First-principles data

When Se8S in C2 (wavelength: 580, thickness: 500, diameter: 5, bias: 0, gap: HSE06, bands: semilocal) is calculated with HSE06, with r2SCAN's spin-orbit correction, the calculated band gap energy E_g of the photodiode material is 1.71 eV.

We ran DFT (r2SCAN) on triclinic BP₃O₆N₂ in P1 and found that its modulus of elasticity in shear is 61 GPa and its Young's modulus E is 138 GPa.

We ran hybrid DFT (HSE06) on Zn2BiSb3 in P41 and found that its calculated E_g (direct) is 1.25 eV.

We ran DFT (PBEsol) on TaNb5Ga2 in P-4m2 and found that its heat of formation is -0.19 eV/atom.

When monoclinic ZnMoO₄ in C2/m is calculated with hybrid DFT (HSE06), the calculated E_g (direct) is 5.03 eV and the calculated SOC-corrected band gap is 4.93 eV. As measured, ZnMoO4 (wolframite, P2/c) has a band gap of 3.22 eV.

When the (105) surface of SrIr2As2 in I4/mmm is calculated with DFT (r2SCAN), the electron work function is 3.28 eV.

When tetragonal GaHfNbO₆ in I4̄ is calculated with DFT (r2SCAN), the atomic volume is 11.4 Å³/atom.

We ran Boltzmann equation in PET-MAD, on a structure that the potential relaxed and DFT didn't on monoclinic ordered Cd₀.₅Zn₀.₅CN₂ in P2/m (temperature: 300) and found that its mean relative phonon linewidth at 300 K (BTE, machine-learning potential) is 12.53 %.

When Zn2AuInSn2Te8 in P222 is calculated with hybrid DFT (HSE06), the calculated E_g (direct) is 0.49 eV.

When ZrAs in Fm-3m is calculated with r2SCAN+rVV10, the heat of formation is -1.29 eV/atom.

We ran DFT (r2SCAN) on the (001) surface of Rb2GeH2 in P-1 and found that its electron work function is 2.30 eV.

When tetragonal ordered Mg₀.₅Zn₀.₅S in P4̄m2 (bands: hse06, direction: fastest, kelvin: 300, field: 100, length: 50, alpha: 0.42) is calculated with ensemble Monte Carlo (on r2SCAN's valleys corrected by HSE06, with an input set by hand) (remark: with an input chosen by hand), the peak electron drift velocity is 1.82 10⁷ cm/s, the applied field needed to bring electrons to 90% of their highest drift velocity is 86 kV/cm, the electric field at peak electron drift velocity is 120 kV/cm, the drop in electron drift velocity from its peak to its value at twice the peak field is 23 %, the electron drift velocity under an applied field of 100 kV/cm is 1.77 10⁷ cm/s and the ensemble-averaged electron energy at a field strength of 100 kV/cm is 0.232 eV.

We ran DFT (r2SCAN) on Y10AuP5S4 in P4/mmm and found that its average interband ε_2 from 800 to 2500 nm is 14.9, its average C_abs/V of a small sphere in water (λ = 700–1350 nm) is 19.9 μm² per μm³ and its average C_abs/V of a small sphere in water (λ = 400–700 nm) is 17.0 μm² per μm³.

When trigonal YMnAsO₆ in P312 is calculated with a learned potential, Reuss's bound at 300 K, on a structure that the potential relaxed and DFT didn't, the K_R (300 K, MLIP) is 176.7 GPa.

When tetragonal KMgBi in P4/nmm is calculated with r2SCAN+rVV10, the heat of formation is -0.62 eV/atom.

When Al2Si2O7 in Fdd2 is calculated with hybrid DFT (HSE06), the heat of formation is -2.97 eV/atom. When Al2Si2O7 (metakaolinite) is measured, the formation enthalpy is -3.1481 eV/atom (298 K).